amorphous In-Ga oxide (In:Ga = 1:2), Ga atom (neighbours O at 1.79, 1.88 and 1.89 Å; nearest metal Ga at 2.73 Å; 2.04 Å from the defect) with the most spin in its sphere at an O vacancy (charge +1; the missing O was bonded to 3 Ga; nearest metals Ga at 1.8 Å, Ga at 2.0 Å, Ga at 2.2 Å, In at 3.3 Å and Ga at 3.4 Å); DFT-r2SCAN (remark: not checked against measurements; a learned potential made the glass; this method's Ga and In couplings were 30 to 70% too small in two measured radicals; the isotropic part lacks core polarization; this form is never the stable one in HSE06); ⁶⁹Ga isotropic HFC constant 1597 MHz; principal value of A(⁶⁹Ga) with the smallest magnitude 1532 MHz; intermediate-magnitude principal component of the gallium-69 hyperfine interaction 1535 MHz; ⁶⁹Ga hyperfine principal value (largest in magnitude) 1724 MHz
precursor complex in the gas-phase ligand metathesis of MoO2Br2 with BH3 giving MoH(O)2Br and BH2Br, spin-zero state; r2SCAN-D4//ωB97X-D3(BJ) (remark: not checked against measurements); 298 K enthalpy referenced to the isolated reactants -91.8 kJ/mol
the gas-phase dissociative electron attachment e⁻ + AuCl(C2H4) → AuCl⁻ + C2H4; CCSD(T)//ωB97X-D3(BJ) (remark: not checked against measurements); minimum energy thermochemically required for the reaction at 0 K -0.08 eV
amorphous InGaZnO_x (In/Ga/Zn molar ratio 5/1/6), O atom (neighbours Ga at 1.85 Å (which has 4 O), In at 2.03 Å (5 O), In at 2.18 Å (5 O); 2.85 Å from the defect) at an O vacancy holding one H (charge +1; as H on metal; the missing O was bonded to 3 In; nearest metals In at 2.1 Å, In at 2.3 Å, In at 2.6 Å, In at 2.9 Å and In at 3.3 Å); DFT-r2SCAN (remark: such values missed their lab check; a learned potential made the glass); ¹⁷O quadrupolar coupling constant C_Q 5.30 MHz; η (EFG) 0.29
surface reaction CH3CHCH_ads → CH3CCH_ads + H_ads on Al3Sc(111), Al/Sc termination; rev-vdW-DF2 (remark: this method missed its lab check); E_TS − E_IS, with the adsorbed reactant as initial state 0.43 eV
ordered Hf0.5Zr0.5O2 (Pc), vacancy–vacancy complex (VO–VO), polar orthorhombic phase, Hf and Zr in alternate (001) planes, charge +1, spin 1/2, on the O site with 1 Hf and 2 Zr at a mean 2.11 Å and the O site with 2 Hf and 2 Zr at a mean 2.19 Å, about C1 symmetry, nucleus: Hf with 7 O at 2.04 to 2.26 Å, 6.5 Å from the atom with the most spin; DFT-HSE06 (remark: the isotropic part lacks core polarization); A_iso(¹⁷⁷Hf) 10.8 MHz; axial part (A∥ − A_iso)/2 of the ¹⁷⁷Hf hyperfine tensor 0.34 MHz
aqueous half-reaction [Co(C2H7NO)(H2O)4]³⁺ + e⁻ ⇌ [Co(C2H7NO)(H2O)4]²⁺, ligand, in any protonation state: ethanolamine; ωB97M-V/SMD//B3LYP-D4 with no outer waters and a literature proton hydration energy (remark: this method missed its lab check; the method's mean absolute error on like measurements is 0.49 V); standard half-cell reduction potential versus SHE 2.35 V
P at the Σ5 (310)[001] symmetric tilt grain boundary in bcc Mo, interstitial, 1.27 solute atoms per nm²; PBEsol + Landauer transport (remark: the same calculation in r2SCAN missed its lab check on pure metals' clean boundaries; may not be converged); increase in resistance-area product over the clean boundary 0.078 fΩ m²; resistance–area product (RA) 0.715 fΩ m²; mean electron reflection probability 47.5 %; Landauer G/A 0.6643 ×10¹⁵ S/m²
AlSb (aluminum antimonide), cobalt at an interstitial site (Co_i); DD-RSH-CAM; d_min(Co–Al), q = +1 2.63 Å; d_min(Co–Al), q = 0 2.62 Å
initially bare Cu(110), then modified (added Cl: 1.4 per nm²), recoil ejection of Cl from the surface, kick along the outward normal to the Cl atom, which has 2 Cl-Cu bonds to the surface and is outermost, 0.72 nm² cell at 0 K; r2SCAN molecular dynamics (remark: this method missed its lab check on differences between elements' cohesive energies; the fragment may still share charge with the slab where its flight was stopped; from the kinematics of one elastic head-on hit from behind, so not a sputtering threshold); lowest helium ion kinetic energy that can impart the threshold recoil 10.7 eV; lowest neon ion kinetic energy that can impart the threshold recoil 4.20 eV; lowest argon ion kinetic energy that can impart the threshold recoil 3.90 eV; lowest krypton ion kinetic energy that can impart the threshold recoil 4.65 eV; lowest xenon ion kinetic energy that can impart the threshold recoil 5.81 eV; electron energy E_e required to produce the threshold recoil in a head-on elastic collision 59.4 keV
amorphous InGaZnO_x (In/Ga/Zn molar ratio 5/1/3), In atom (bonded to 6 O; 2.51 Å from the defect) at interstitial H (charge +1; as a hydroxyl; nearest metals In at 2.3 Å, In at 2.5 Å, In at 2.6 Å, Ga at 2.6 Å and In at 3.2 Å); LAK on r2SCAN geometries (remark: such values missed their lab check, which had only other elements; a learned potential made the glass); ¹¹⁵In NQCC (C_Q) 184 MHz
adsorbed CH3NHC on Ru(10-11); optB88-vdW//rev-vdW-DF2 (remark: the same calculation in rev-vdW-DF2 missed its lab check); reaction energy to form it from the gases CH4, NH3 and H2 1.03 eV
gaseous BMe2(NMe2), name: (dimethylamino)dimethylborane; CCSD(T)//ωB97X-D3(BJ); IE_v 9.13 eV
initially bare Pt(111), after adsorbing 5.0 Cl per nm², removal of one surface atom as Pt(g), 0.80 nm² cell; RPBE//r2SCAN+rVV10 (remark: not checked against measurements; an upper bound); removal energy at the easiest site found, with any ligands taken from the surface 4.83 eV
GaN(0001):H, reaction H* + H* → H2(g) (recombinative desorption) at two neighbouring top atoms (In-H and Ga-H), H adatoms at 0.75 per surface atom, 1.05 nm² cell; transition-state theory on rev-vdW-DF2//r2SCAN+rVV10 (remark: r2SCAN+rVV10 missed its lab check on barriers; the products lie above the transition state); log k (base 10, s⁻¹), 700 °C 6.5; log k (base 10, s⁻¹), 900 °C 7.6; log k (base 10, s⁻¹), 1100 °C 8.4
monoclinic-phase HfO2(-111) without adsorbates, one impact of a neutral 25 eV Ar atom, incident along the normal, aimed at a point 0.1 Å from the middle of the widest gap between the top atoms, on a line that passes 0.30 Å from O 2.0 Å below the top and 1.78 Å from Hf 1.5 Å below the top, slab at 0 K, depths below the host's highest atom, negative above it; r2SCAN molecular dynamics (remark: one trajectory, not a mean); distance between the projectile and the closest atom at time 1.2 fs 3.46 Å; distance between the projectile and the closest atom at time 7.1 fs 3.01 Å; distance between the projectile and the closest atom at time 13 fs 2.65 Å; distance between the projectile and the closest atom at time 19 fs 2.42 Å; distance between the projectile and the closest atom at time 25.4 fs 2.01 Å; distance between the projectile and the closest atom at time 33.2 fs 1.69 Å
LiNbO3-type lithium tantalate, silicon at the oxygen position (SiO); DD-RSH-CAM; d_min(Si–O), q = +6 1.78 Å; off-center distance of the Si dopant, charge state +6 3.24 Å; d_min(Si–O), q = +4 1.81 Å; off-center distance of the Si dopant, charge state +4 2.05 Å; d_min(Si–O), q = +2 1.69 Å; off-center distance of the Si dopant, charge state +2 1.09 Å
elementary step AlH2Br* + * → AlHBr* + H* on Al3Ta(110) with Al termination; RPBE//rev-vdW-DF2 (remark: the top lies below the separated reactants or products); E_TS − E_IS, with the adsorbed reactant as initial state 0.54 eV; apparent activation energy relative to the gas-phase reactant -1.12 eV
surface obtained from the bare (111) face of bixbyite-structured In2O3 by exchanging 5.1 O per nm² for 2 Cl apiece, reaction O(surface) + Cl2(g) → 2 Cl(surface) + 1/2 O2(g), 1.78 nm² supercell; RPBE//r2SCAN+rVV10 (remark: not checked against measurements; a rebuilt layer, which a real surface needn't reach); mean energy of reaction for building up this coverage from zero -0.55 eV
fluorine substituting for oxygen in amorphous indium gallium zinc oxide (In:Ga:Zn = 1:4:1), at an O site with original Ga–O bond lengths of 1.90, 1.90 and 1.92 Å, E_F at the CBM, referenced to ½F2 and ½O2; DFT-HSE06 (remark: a learned potential made the glass; not checked against measurements; one site in one model; may include the glass's own relaxation; includes a lasting rearrangement of the glass); formation energy in charge state -1 0.37 eV
C–C scission step star-C4* → CCC* + C* on the Si-terminated (111) facet of NiSi2, star-C4: three bare carbon atoms around a fourth; optB88-vdW//rev-vdW-DF2 (remark: the same calculation in rev-vdW-DF2 missed its lab check; the surface itself rearranges; the barrier may be far too high, as the path may not begin at the reactant's lowest pose); E_TS − E_IS, with the adsorbed reactant as initial state 0.93 eV
added In atom in a-Si2N2O, ensemble mean over amorphous models, lowest-energy site in each; HSE06 on r2SCAN geometries (remark: not checked against measurements; a learned potential made the glass; charge or spin leaves the guest in some cells; the guest binds to a flaw of the glass in some cells); (+/0) defect level above the top of the valence band 3.18 eV
a-Si3N4 slab terminated by NH2 (4.3 nm⁻²) and NH (4.3 nm⁻²), reaction N-H* + SiH(NMe2)3 → N-Si(NMe2)3* + H2 (SiH(NMe2)3 = tris(dimethylamino)silane), in-plane cell area 1.16 nm², pressure of the gas 10 Pa; transition-state theory on optB88-vdW//r2SCAN+rVV10 (remark: r2SCAN+rVV10 missed its lab check on sticking probabilities; its edge-sharing tetrahedra may be unusually reactive; one patch of a glass that a learned potential made; the adsorbed and transition states count from slightly different forms of the surface; the slab has a lower form; with estimated vibrations); log10 of the surface reaction rate constant relative to the adsorbed state, k in s⁻¹, T = 250 °C -5.8
amorphous In-Ga oxide (In:Ga = 2:1), O atom (bonded to 3 In at 2.02 to 2.14 Å), defect-free, quenched sample 1; DFT-r2SCAN (remark: such values missed their lab check; a learned potential made the glass); ¹⁷O quadrupolar coupling constant C_Q 3.32 MHz; η (EFG) 0.22
gas-phase reaction WF6(SMe2) → WF6 + Me2S; CCSD(T)//PBE0-D3(BJ); bond dissociation energy at 298 K (as an enthalpy) 6.9 kJ/mol
HfI4 on O-precovered W(110) (half monolayer, threefold hollows, 2×1 periodicity), intact molecule, surface coverage 0.88 nm^-2; rev-vdW-DF2 (remark: not checked against measurements); E_ads (negative for stable adsorption) -3.04 eV
W2C (ditungsten carbide) (P-31m), nickel at the tungsten position (NiW); DFT-r2SCAN (remark: not checked against measurements); solution energy of Ni relative to bulk Ni and bulk W 0.58 eV
Ge (germanium) (Fd-3m), Bi substituting for Ge at an extrinsic stacking fault (ESF) on (111), q = 0, incl. its charge carrier as under heavy doping, this site minus the bulk site; HSE06 on r2SCAN geometries (VASP) (remark: not checked against measurements; the cell has little or no gap); site energy ΔE in a cubic (ABC) stacking environment, 1.2 Å from the central plane of the planar defect -0.026 eV; site energy at 2.0 Å from the fault center (hexagonal stacking) -0.059 eV; site energy at 4.5 Å from the fault center (hexagonal stacking) -0.068 eV
hcp-Ru(0001)/CsCl-type-NiAl(110) interface, stacking listed from the bottom, 11:6 coincidence supercell, up to 1.7% strain, close-packed rows aligned; RPBE (remark: the same calculation in r2SCAN missed its lab check; an idealized interface); adhesion work of NiAl atop Ru 3.41 J m⁻²
TiN(100) (clean surface), reaction Ru(dmbd)(CO)3 → Ru(CO)3* + dmbd* (Ru(dmbd)(CO)3 = tricarbonyl(2,3-dimethylbutadiene)ruthenium) at a full inhibitor layer of acetylacetone (enol) (bound by Hacac → C5H7O2* + ½ H2; 3.4 per nm²), less one molecule per cell,, in-plane cell area 1.78 nm², pressure of the gas 10 Pa; transition-state theory on rev-vdW-DF2//r2SCAN+rVV10 (remark: not checked against measurements; from a constrained structure, not a true saddle; its electronic state is in doubt; with estimated vibrations); log10 of the surface reaction rate constant relative to the adsorbed state, k in s⁻¹, T = 250 °C -17.1
TaN (tantalum nitride) (P-6m2), isostructural with WC, stretched biaxially to equal strains in the (10-10) plane, thickness free to change; DFT-r2SCAN; lowest vibrational frequency of a small supercell biaxially strained by 12% (rigid translations removed, imaginary shown as negative) 2.15 THz
Pca2_1 ZrO2:(Y,Ga) with 6.25% Y and 6.25% Ga on the cation sublattice and 3.12% charge-compensating V_O on the O sublattice, stress-free, one Zr28Y2Ga2O62 SQS, homogeneous ferroelectric reversal along the tetragonal-mediated path; HSE06 on r2SCAN+rVV10 geometries (remark: not checked against measurements; the reversed state isn't stable); E_b to reach the tetragonal phase 2.8 meV per formula unit